DFT-HSE06 run on tetragonal ZnLiNaTe2 in I-4m2 finished: conduction-band effective mass = 0.16 m_0
HSE06+D3 run on C7H5P in Pc finished: conduction-band effective mass = 2.21 m_0
DFT-PBEsol run on scheelite-type BaMoO4 in I41/a (remark: doubtful) finished: conduction-band effective mass = 2.38 m_0
DFT-r2SCAN run on Sn4GeS4Se in R3m finished: conduction-band effective mass = 0.24 m_0
mBEEF run on rhombohedral InSbF6 in R-3, in the InAsF6 lattice finished: conduction-band effective mass = 0.90 m_0
TASK run on hexagonal tungsten telluride (WTe2) in P-6m2 finished: conduction-band effective mass = 0.47 m_0
HLE17 run on trigonal IrCdCsCl6 in P312 (remark: doubtful) finished: conduction-band effective mass = 4.32 m_0
DFT-r2SCAN run on orthorhombic Li2GeSe3 in Imm2 finished: conduction-band effective mass = 0.36 m_0